DFT results

Al4MnNi2 (R-3m), Zn_Ni defect, 1 in 8 | DFT-PBEsol | density of states within about 0.4 eV of the Fermi level: 0.538 states/eV per atom | spin polarisation near the Fermi level: -43.79 % | net spin moment of the cell: 5.056 μB | largest spin moment on one atom: 1.686 μB
Al3As4Ga5Sb4 (Cm) | optB86b-vdW (remark: doubtful: it includes the strain energy of another functional's geometry) | energy of formation: -0.23 eV per atom
SnTe2Y3 (C2/c), I_Te defect (site 2 of 2), 1 in 12 | optB88-vdW | density of states within about 0.4 eV of the Fermi level: 0.373 states/eV per atom
SiTe (silicon monotelluride) (P-3m1), nanosheet, 2 layers | r2SCAN+rVV10 | work function: 3.87 eV
BrIS2Zr (P-1), nanosheet, 1 layer | HSE06+D3 | theoretical smallest direct gap: 2.495 eV
CrPt5 (Cmmm), (010) face, 5.8 Å film | DFT-HSE06 | net moment: 0.58 μB per atom
CdLi2Sb (Fm-3m), (110) face, 4.7 Å film | DFT-PBEsol | density of states within about 0.2 eV of the Fermi level: 0.378 states/eV per atom
Al5GaTe6 (Cm) | HSE06+D3(BJ) | theoretical band gap: 1.30 eV
MgNbPt2 (P4/mmm), (110) face, 8.1 Å film | r2SCAN+SOC | density of states within about 0.2 eV of the Fermi level: 0.702 states/eV per atom
Hf3Se5Sn2Te5 (P1), neutral V_Te defect (site 3 of 5), 30-atom cell, from the pure elements | optB88-vdW (remark: doubtful: it includes the strain energy of another functional's geometry) | defect formation energy: 1.97 eV
TaNb2VC2 (P3m1) | DFT-r2SCAN | volume: 13.3 Å³ per atom
Al2NbPt3 (P4/mmm), (101) face, 5.5 Å film | PBEsol+DMFT | largest lasting moment of a d shell in the paramagnet: 0.153 μB | largest instantaneous moment of a d shell: 1.740 μB | mass enhancement of the quasiparticles: 1.070
BiTiZn, (001)-cut slab, about 14 Å thick ({001} on the underlying tetragonal axes) | SOGGA | density of states within about 0.2 eV of the Fermi level: 0.641 states/eV per atom
Fe2Si (diiron silicide) (P-3m1) | DFT-PBEsol | volume: 10.4 Å³ per atom
WRh3Al2 (P4/mmm) | DFT-PBEsol (remark: without LO-TO splitting) | top optical phonon: 386 cm⁻¹
chalcopyrite zinc germanium diarsenide, W_Ge defect, 1 in 10 | DFT-PBEsol | net spin moment of the cell: 1.968 μB | largest spin moment on one atom: 0.932 μB
RhSrZn (P4/nmm), (100) face, 9.0 Å film | AM05 (remark: doubtful) | density of states within about 0.2 eV of the Fermi level: 0.348 states/eV per atom
Co2InY2 (P4/mbm) | DFT-r2SCAN (remark: doubtful: it relaxed to a cell whose proportions differ from the given one's by over 8%) | bulk modulus: 73 GPa
AlNi9Ta2 (P4/mmm) | DFT-r2SCAN | density of states within about 0.4 eV of the Fermi level: 0.794 states/eV per atom
Pt3RhV2 (Pmm2) | SG4 (remark: doubtful: it includes the strain energy of another functional's geometry) | energy of formation: -0.51 eV per atom
Co3GeMn2 (P-3m1) | DFT-PBEsol | density of states within about 0.4 eV of the Fermi level: 0.516 states/eV per atom | spin polarisation near the Fermi level: 78.57 % | shear modulus (Hill average): 108.1 GPa | Young's modulus (Hill average): 279.9 GPa | elastic constant C11: 399.8 GPa | elastic constant C12: 157.2 GPa
Al2AuLaPt (P4/nmm), (100) face, 6.6 Å film | GAM (remark: doubtful: it includes the strain energy of another functional's geometry) | surface energy: 1.15 J/m²
antifluorite dimagnesium germanide, neutral Ge_Mg defect, 24-atom cell | rSCAN | theoretical gap between filled and empty levels: 0.000 eV
BrHOSr (C2/m), (010) face, 8.5 Å film | HISS | electron affinity: 1.40 eV
Mg8La (I4/mmm), (110) surface, 20.3 Å film | DFT-HSE06 | theoretical band gap: 0.00 eV
MgZr9In2 (P4/mmm), neutral H interstitial, 24-atom cell, from the pure elements | PET-OMat-S (machine-learned potential) | defect formation energy: -0.80 eV
wolframite-type scandium orthotantalate, Re_Ta defect, 1 in 4 | r2SCAN+D3(BJ)-ATM | substitution energy: 5.95 eV
Ag3Mg2Sc2 (R-3m) | DFT-PBEsol | bulk modulus: 66 GPa
Ge10Mo4W (Fmmm), Bi_Ge defect (next to 5 Ge, 2 Mo and 3 W), 1 in 30 | DFT-r2SCAN | lattice constant a: 4.719 Å | lattice constant b: 8.263 Å | lattice constant c: 23.57 Å | mean distance from the doped site to its 10 nearest neighbours: 2.820 Å | change in volume per atom: 1.859 %
MoZn3 (Pm-3m), (111) surface, 6.6 Å film | rev-vdW-DF2 | work function: 4.60 eV
Ru5Ta4Zn (P4/mmm), (110) face, 4.5 Å film | DFT-PBEsol | work function: 4.61 eV
Co2CsS2 (I4/mmm) | PET-OMat-S (machine-learned potential) | volume: 20.0 Å³ per atom